Calculations on La2Ni4Sb2CN [C2/m] with DFT (LDA) (remark: doubtful: it includes the strain energy of another functional's geometry) yield an energy of mixing from LaNi2SbN and LaNi2SbC in the Cmcm structure of 3.841 meV/atom.